Simulation summary

formula	space group	system	theory	remark	result
the reaction Ta(N(CH3)2)(NH)* → Ta(N(CH3)2)* + NH* on N-terminated ε-TaN(10-11)	-	-	RPBE//rev-vdW-DF2	this method puts whole depositions too far uphill	reaction energy (each species adsorbed separately) -0.15 eV
rutile titanium(IV) oxide	P42/mnm	interstitial Au atom	DD-RSH-CAM	a lower state may be missing; a charge may not be stable; this method missed its lab check on levels	zero phonon line (hole capture at charge +2) 2.21 eV; relaxation energy (hole capture at charge +2) 1.40 eV; mean phonon energy (hole capture at charge +2) 54 meV; classical barrier to nonradiative capture (hole capture at charge +2) 0.12 eV; emission peak if radiative (hole capture at charge +2) 0.81 eV; emission width at 300 K (hole capture at charge +2) 0.73 eV
wurtzite-type AlN with beryllium substituted on 25% and tin on 25% of the cation sites	-	fully relaxed, single Al24Be12Sn12N48 SQS, single domain	PBEsol	the same calculation in r2SCAN+rVV10 missed its lab check	piezoelectric constant d33 7.6 pm/V; piezoelectric constant d31 -3.4 pm/V; piezoelectric constant d15 -3.2 pm/V; piezoelectric constant d33,f of a clamped film (along c) 5.33 pm/V
gas-phase dissociative ionization e⁻ + SiMe(OEt) → SiMe + OEt⁺ (rearranged) + 2 e⁻	-	-	PBE0-D3(BJ)//ωB97X-D3(BJ)	not checked against measurements	thermochemical threshold energy at 0 K 10.86 eV
Ta segregant at the Ti-terminated Cu(111)/TiN(111) coincidence interface	-	substitutional solute on the Cu sublattice at 1.1 Å from the interfacial plane, 0.66 nm² per solute, 4:3 supercell matching, rotation 30°, in-plane strain in TiN of -2.4% and -2.4%	r2SCAN	not checked against measurements; an idealized interface, with no sites tried inside the TiN	segregation energy from a substitutional site in bulk Cu (negative if bound) -0.17 eV
CH3C(CH)CC(CH2)CH3 adsorbed on Ru(10-11)	-	-	optB88-vdW//rev-vdW-DF2	the same calculation in rev-vdW-DF2 missed its lab check	formation energy (against CH4(g) and H2(g)) 4.36 eV
TiN(111), with a full layer of O in the places of the next N, and H on one O in three versus methylated amorphous SiO2 (a model of SiOCH), with 2.8 Si-CH3 and 1.4 OH per nm²	-	initial uptake of bis(ethylcyclopentadienyl)ruthenium after the inhibitor bis(dimethylamino)dimethylsilane (100 Pa; a full layer wherever it stays), precursor at 10 Pa	transition-state theory on r2SCAN+rVV10 (no better than guessing on published processes)	this method missed its lab check on sticking probabilities; first steps on ideal surfaces, not a film's selectivity; one patch of a glass that a learned potential made; the slab may have a lower form; this approach missed its lab check on selectivity; uptake on SiOCH may be too high; uptake on oxidised TiN is rough	log10 of the uptake rate on oxidised TiN over that on SiOCH (250 °C) 8.3; log10 of the uptake rate on oxidised TiN over that on SiOCH (350 °C) 6.4
Cu(100) bearing 3.9 terrace Br per nm²	-	etch step *CuBr + *Br → CuBr2(g) (the Cu is an adatom, and takes Br from the terrace), in-plane supercell area: 1.01 nm2	r2SCAN+rVV10	not checked against measurements	reaction energy (to the adsorbed products, before desorption) -0.09 eV
NO adsorbed on fluorinated monoclinic HfO2(-111), with 18.3 F per nm²	-	coverage 0.76 per nm², intact	RPBE-D3//r2SCAN+rVV10	not checked against measurements; the surface is metastable, as it has a lower form	adsorption energy (negative if bound) -0.15 eV
Si(111) covered by 1 ML H (one per top Si atom)	-	removal of one surface atom as SiH(g), in-plane supercell area: 1.15 nm2	r2SCAN+rVV10	not checked against measurements; an upper bound	removal energy (at the easiest site found, with any ligands taken from the surface) 6.97 eV
CO2 on Mo(110) with 10.7 preadsorbed CO per nm²	-	periodic surface cell of 1.12 square nanometres	RPBE//rev-vdW-DF2	the same calculation in rev-vdW-DF2 missed its lab check on clean surfaces; it binds differently on the clean surface	change in adsorption energy from the clean surface (positive if weaker) 0.63 eV
β-phase Si3N4(0001) covered by 6.0 OH and 6.0 NH per nm²	-	reaction [C4H12NSi]* + Ru(tmm)(CO)3 → [C4H12NSi]Ru(tmm)(CO)2* + CO (Ru(tmm)(CO)3 = tricarbonyl(trimethylenemethane)ruthenium) at a full inhibitor layer of bis(dimethylamino)dimethylsilane (bound by SiMe2(NMe2)2 + H* → SiC4H12N* + C2H7N; 2.0 per nm²), less one molecule per cell,, surface cell area 1.50 nm², p = 10 Pa	transition-state theory on r2SCAN+rVV10	not checked against measurements; an unconfirmed saddle; the slab has a lower form; with estimated vibrations	log10 of the prefactor of the reaction from the adsorbed state in s⁻¹ (250 °C) 12.4; log10 of the rate constant of the reaction from the adsorbed state in s⁻¹ (250 °C) -10.3
AlHBr2 adsorbed on Al-terminated Al3Ti(110)	-	-	rev-vdW-DF2	this method missed its lab check on binding energies	harmonic free energy of adsorption at 10 Pa (200 °C) -0.79 eV; harmonic free energy of adsorption at 10 Pa (300 °C) -0.52 eV; harmonic free energy of adsorption at 10 Pa (400 °C) -0.26 eV
the transition state of the gas-phase reaction CoCp2 + SiH(NH2)3 → CoHCp + Si(NH2)3(cyclo[CHCHCHCHCH])	-	quartet path; second reactant: a molecular model of a hydride on nitride; surface modeled: silicon nitride	ωB97X-D3(BJ)	another of the model's groups binds in the highest saddle, which may lie too low	net spin population on the first reactant's atoms 2.86
AlI2 adsorbed on Al-terminated RuAl(100)	-	-	r2SCAN+rVV10//rev-vdW-DF2	the same calculation in rev-vdW-DF2 missed its lab check	formation energy (against Al(s), HI(g) and H2(g)) -3.15 eV
gas-phase dissociative electron attachment e⁻ + PHEt → PEt⁻ + H	-	-	r2SCAN-D4//ωB97X-D3(BJ)	not checked against measurements	thermochemical threshold energy at 0 K 2.46 eV